Calculated properties

HSE12s predicts that the (110) surface of YHf4Co5 [P4/mmm] (8.9 Å film) has a total magnetic moment per atom of 0.44 Bohr magnetons per atom.
DFT-LDA predicts that a (100) thin film of FePd₂Cu (~8 Å slab cut parallel to the {110} planes of the tetragonal parent structure) has a total magnetic moment per atom of 0.95 Bohr magnetons per atom.
GGA-PBEsol gives the KNaEuNbO₅(100) surface [No. 129] (5.6 Å thick) a total magnetic moment per atom of 0.67 Bohr magnetons per atom.
GGA-PBEsol predicts that the MnFe₅Ni₄(110) surface [No. 99] (6.9 Å thick) has a total magnetic moment per atom of 1.95 Bohr magnetons per atom.
vdW-DF gives the FeIr₂Pd(11-20) surface [No. 166] (5.4 Å thick) a total magnetic moment per atom of 0.69 Bohr magnetons per atom.
HSE predicts that the LaNiO₃(010) surface [No. 15] (8.2 Å thick) has a total magnetic moment per atom of 0.20 Bohr magnetons per atom.
PBEsol+D3 predicts that NdP [Fm-3m] has a total magnetic moment per atom of 1.52 Bohr magnetons per atom.
LDA (VWN) predicts that the NbRu₂Fe(110) surface [No. 123] (6.6 Å thick) has a total magnetic moment per atom of 0.82 Bohr magnetons per atom.
r²SCAN gives MnPt₂Ni₉ [No. 164] a total magnetic moment per atom of 0.94 Bohr magnetons per atom.
HSE predicts that the Co₄Ni₅(100) surface [No. 139] (14.7 Å thick) has a total magnetic moment per atom of 1.37 Bohr magnetons per atom.
r²SCAN gives a (110) film of RuPt3 (about 10 Å thick ({100} on the underlying cubic axes), with Ni for the outermost Pt) (remark: doubtful) a total magnetic moment per atom of 0.60 Bohr magnetons per atom.
r²SCAN gives the TaMnGe(10-10) surface [No. 189] (11.1 Å thick) a total magnetic moment per atom of 0.94 Bohr magnetons per atom.
DFT-LDA gives the MnAsSe(001) surface [No. 14] (10.7 Å thick) a total magnetic moment per atom of 0.30 Bohr magnetons per atom.
r2SCAN+rVV10 gives Fe6ZrGe4 [R-3m] (remark: not the ground state) a total magnetic moment per atom of 1.47 Bohr magnetons per atom.
GGA-PBEsol gives a (001) thin film of CoNi₂ (thickness of about 10 Å, with substitution of the outermost Ni by Pt) a total magnetic moment per atom of 0.99 Bohr magnetons per atom.
DFT-LDA gives a (10-10) thin film of Mg₆MnGa₂ (around 14 Å in thickness, indices relative to the ordered structure's axes) (remark: not the ground state) a total magnetic moment per atom of 0.38 Bohr magnetons per atom.
r²SCAN gives the (010) surface of WTi3O8 [Immm] (9.8 Å film) a total magnetic moment per atom of 0.16 Bohr magnetons per atom.
r²SCAN predicts that Co₃NiAl₃ [No. 160] has a total magnetic moment per atom of 0.67 Bohr magnetons per atom.
r²SCAN gives the FeCoNi₃(001) surface [No. 63] (13.9 Å thick) a total magnetic moment per atom of 1.39 Bohr magnetons per atom.
HSE gives the (100) surface of BaVAs2O8 [C2/m] (12.3 Å film) a total magnetic moment per atom of 0.03 Bohr magnetons per atom.
HISS gives the VPd₃(0001) surface [No. 194] (4.4 Å thick) a total magnetic moment per atom of 0.74 Bohr magnetons per atom.
HSE predicts that the (110) surface of Eu2RuH6 [Fm-3m] (5.2 Å film) has a total magnetic moment per atom of 1.56 Bohr magnetons per atom.
GGA-PBEsol gives FeCo₃ [No. 166] a total magnetic moment per atom of 1.79 Bohr magnetons per atom.
mTASK predicts that a 2D sheet of CdCl2-type cobaltous chloride (N = 3 layers) has a total magnetic moment per atom of 1.00 Bohr magnetons per atom.